DFT results

We ran PBEsol on the (100) surface of TaVNbWO8 [Imm2] (10.0 Å film) and found that its density of states within about 0.2 eV of the Fermi level is 0.457 states/eV per atom.

When a (001) slab of Al5Cu [#10] (6.7 Å film) is calculated with PBE, the work function is 4.0 eV.

When CdMg2O6Zn3 [#5] is calculated with MACE-MPA-0 (machine-learned potential), the formation energy is -1.9 eV per atom.

When a (11-20) slab of AlInN2 [#166] (6.2 Å film) is calculated with LDA (remark: doubtful: it includes the strain energy of another functional's geometry), the surface energy is 1.9 J/m².

When a (11-20) slab of BiNiPdSb [#156] (6.2 Å film) is calculated with PBE, the work function is 4.4 eV.

When Si-site Ga (site 1 of 2) in C2SiW [#156] (1 in 8) is calculated with PBEsol, the lattice constant a is 3.123 Å, the lattice constant c is 11.01 Å, the mean distance from the doped site to its 4 nearest neighbours is 1.997 Å and the change in volume per atom is 1.298 %.

We ran EAM (force field) on CoFe3Ti4 [#229] and found that its transverse speed of sound in a polycrystal is 2.859 km/s and its elastic Debye temperature is 395.7 K.

When a (11-20) slab of AuCoLi2Mg4 [#166] (4.5 Å film) is calculated with WC (remark: doubtful: it includes the strain energy of another functional's geometry), the surface energy is 1.0 J/m².